Calculations on the Pd₂AuCu₂(001) surface (C2/m) (thickness t = 12.9 Å) with HSE06 (remark: doubtful: it includes the strain energy of another functional's geometry) yield a surface energy of 1.5 J/m2.
With PET-OMAD-S (machine-learned potential), we obtain for the (11-20) surface of In5Te2SeS2 (R-3m) (8.3 Å film) a surface energy of 0.3 J/m2.
Calculations on the Sc₃Te₄(110) surface (C2/m) (thickness t = 3.9 Å) with HSE06 (remark: doubtful: it includes the strain energy of another functional's geometry) yield a surface energy of 0.5 J/m2.
Calculations on the MnCo₄Ge₆(001) surface (I4̄2m) (thickness t = 4.3 Å) with PBEsol+SOC yield a surface energy of 1.7 J/m2.
Calculations on the ordered Mg₀.₂Cd₀.₈Se(100) surface (I4̄) (thickness t = 14.4 Å) with BEEF-vdW (remark: doubtful: it includes the strain energy of another functional's geometry) yield a surface energy of 0.6 J/m2.
Calculations on the ordered Hg₀.₄Zn₀.₆Se₀.₆Te₀.₄(112̄0) surface (R3m) (thickness t = 8.5 Å) with r²SCAN yield a surface energy of 0.2 J/m2.
Calculations on the NiIn₂(100) surface (Fddd) (thickness t = 7.9 Å) with PBEsol yield a surface energy of 0.9 J/m2.
Calculations on the CaPdZnGa(112̄0) surface (R3m) (thickness t = 4.3 Å) with HSE06 (remark: doubtful: it includes the strain energy of another functional's geometry) yield a surface energy of 0.9 J/m2.
With r²SCAN, we obtain for the Ca₃InO(112̄0) surface (P6₃/mmc) (thickness t = 10.2 Å) a surface energy of 1.0 J/m2.
Calculations on the (111) facet of Pd (palladium) (Fm3̄m) (thickness t = 17.9 Å) with MEAM (force field) yield a surface energy of 1.4 J/m2. In the lab, Pd (fcc, Fm-3m) shows a mean surface energy of 2.1 J/m².
With PBEsol, we obtain for the (010) surface of Y6GeTe3Se2 (C2/m) (6.2 Å film) a surface energy of 0.9 J/m2.
Calculations on the Ta₅Pt(100) surface (C2/m) (thickness t = 14.4 Å) with r2SCAN+SOC (remark: doubtful: it includes the strain energy of another functional's geometry) yield a surface energy of 3.6 J/m2.